First-principles data

short-circuited capacitor of monoclinic P21/c ZrO2 (001) between O-terminated IrO2(100) electrodes, 8 cation planes thick, clamped to the polar phase's lattice, twofold axis a along the polar phase's long axis, rutile IrO2 strained to fit the film, single domain | spin-polarized r2SCAN+rVV10 on geometries relaxed without spin (remark: not checked against measurements; an electrode reconstructed; an electrode reconstructed in the reference capacitor; an interface reacted in the reference capacitor; the film didn't stay polar in the reference capacitor) | energy relative to the same capacitor with a film that started polar 44 meV per formula unit
shorted capacitor of tetragonal (P42/nmc) ZrO2 (100) between O-ended RuO2(100) electrodes, 8 cation planes thick, clamped to the polar phase's lattice, pseudocubic indices, fourfold axis in the plane along the polar phase's long axis, rutile RuO2 strained to fit the film, single domain | spin-polarized r2SCAN+rVV10 on geometries relaxed without spin (remark: not checked against measurements; an electrode reconstructed; an interface reacted; an electrode reconstructed in the reference capacitor; the film didn't stay polar in the reference capacitor) | energy relative to the same capacitor with a film that started polar -7 meV per formula unit